Calculated properties

When the complex formed by Hf-site Sn and Hf-site Sc in baddeleyite-type HfO2 (charge state 0, total spin 1/2, approximate point group C1) is calculated with PBEsol on HSE06 geometries, the combined contribution of all hafnium atoms to the net spin magnetisation is -0.04 electrons, the combined contribution of all oxygen atoms to the net spin magnetisation is 1.05 electrons, the combined contribution of all scandium atoms to the net spin magnetisation is -0.01 electrons and the combined contribution of all tin atoms to the net spin magnetisation is 0.00 electrons. We ran r2SCAN on HSE06 geometries on Mg on Hf's site next to a vacancy of O in HfZrO4 (space group Pc) (polar orthorhombic phase, Hf and Zr in alternate (001) planes, charge +1, spin 1/2, on the O site with 2 Hf and 1 Zr at a mean 2.11 Å, about C1 symmetry) (remark: this charge is never the stable one) and found that its combined contribution of all hafnium atoms to the net spin magnetisation is -0.01 electrons, its combined contribution of all magnesium atoms to the net spin magnetisation is 0.00 electrons, its combined contribution of all oxygen atoms to the net spin magnetisation is 1.04 electrons and its combined contribution of all zirconium atoms to the net spin magnetisation is -0.03 electrons.